YLiOSe (R3m, no. 160) by r²SCAN => average volume per atom 18 Å^3/atom
InB2N3 (P3m1) by MN15-L => calculated min. direct gap 0.153 eV